PuNiC2 in Amm2, (010) surface, 4.5 Å film by HSE03 -> computed electronic band gap 0.0 eV
rhombohedral Au2In2SnBi in R3m by DFT-r2SCAN -> computed electronic band gap 0.0 eV